Computed values

With r²SCAN, we obtain for Ruddlesden-Popper Sr₃Fe₂O₆(101) (I4/mmm, #139) (3.7 Å thick film) (remark: not the ground state) a surface formation energy of 0.84 J/m^2.
Calculations on the (010) surface of Ti6Ir5 (Cmmm) (6.3 Å film) with PET-OMat-S (machine-learned potential) yield a surface formation energy of 1.86 J/m^2.
Calculations on the (010) surface of K3Na2I5 (Immm) (6.8 Å film) with PBEsol yield a surface formation energy of 0.09 J/m^2.
Calculations on Co₂Ni(001) (I4₁/amd, #141) (5.2 Å thick film) with MEAM (force field) yield a surface formation energy of 1.97 J/m^2.
With MEAM (force field), we obtain for Pt₈Al(100) (I4/mmm, #139) (16.5 Å thick film) a surface formation energy of 2.29 J/m^2.
Calculations on NbAu₂(101̄0) (P6/mmm, #191) (12.0 Å thick film) with r²SCAN yield a surface formation energy of 2.07 J/m^2.
Calculations on HfFeP(100) (Pnma, #62) (6.2 Å thick film) with MS-PBEl (remark: doubtful: it includes the strain energy of another functional's geometry) yield a surface formation energy of 2.43 J/m^2.
With r²SCAN, we obtain for the (110) surface of RuPtZnAl (F-43m) (12.7 Å film) a surface formation energy of 2.10 J/m^2.
Calculations on the (11-20) surface of RbNaTlBi (R3m) (10.6 Å film) with rev-vdW-DF2 (remark: doubtful: it includes the strain energy of another functional's geometry) yield a surface formation energy of 0.31 J/m^2.
Calculations on La₃CoBi(100) (I4/mcm, #140) (7.4 Å thick film) with HSE06 (remark: doubtful: it includes the strain energy of another functional's geometry) yield a surface formation energy of 0.70 J/m^2.
With PET-OMat-S (machine-learned potential), we obtain for LaCoC(010) (P2₁/c, #14) (12.5 Å thick film) a surface formation energy of 1.13 J/m^2.
Calculations on MnCo₄(110) (I4/m, #87) (3.9 Å thick film) with r²SCAN+SOC yield a surface formation energy of 2.39 J/m^2.
With r²SCAN, we obtain for Pt₅Ni₄(001) (C2/m, #12) (15.1 Å thick film) a surface formation energy of 2.11 J/m^2.
Calculations on Ti₂Ni₂Al(100) (P4/mbm, #127) (10.1 Å thick film) with HSE12s (remark: doubtful: it includes the strain energy of another functional's geometry) yield a surface formation energy of 2.50 J/m^2.
Calculations on SrNi₄P₂(001) (P4₂/mnm, #136) (8.7 Å thick film) with PET-OMat-S (machine-learned potential) yield a surface formation energy of 1.29 J/m^2.
With PET-OMat-S+D3(BJ) (machine-learned potential), we obtain for SrCaGe(110) (F4̄3m, #216) (5.2 Å thick film) a surface formation energy of 0.66 J/m^2.
With r²SCAN, we obtain for Sc₃IrGa₅(101̄0) (P6̄2m, #189) (22.8 Å thick film) a surface formation energy of 1.62 J/m^2.
With MACE-MPA-0 (machine-learned potential), we obtain for Sr₂Pt₂In(100) (C2/c, #15) (5.0 Å thick film) a surface formation energy of 0.64 J/m^2.
Calculations on Ba₂TaS₂Se₂(001) (I4/mmm, #139) (16.1 Å thick film) with r²SCAN yield a surface formation energy of 0.28 J/m^2.
With r²SCAN+SOC, we obtain for Ag₂Zn₃Ga₂(100) (C2/m, #12) (4.3 Å thick film) (remark: doubtful: it includes the strain energy of another functional's geometry) a surface formation energy of 0.91 J/m^2.
With r²SCAN, we obtain for the (100) surface of RbMgSb (P4/nmm) (17.0 Å film) a surface formation energy of 0.45 J/m^2.
Calculations on Ir₃Pt(112̄0) (R3̄m, #166) (4.1 Å thick film) with LDA (remark: doubtful: it includes the strain energy of another functional's geometry) yield a surface formation energy of 3.76 J/m^2.
With r²SCAN+SOC, we obtain for Mg₆IrPd₂(0001) (P3̄m1, #164) (8.5 Å thick film) a surface formation energy of 1.04 J/m^2.
With r²SCAN, we obtain for InSb(100) (P4₂/mnm, #136) (11.9 Å thick film) a surface formation energy of 0.28 J/m^2.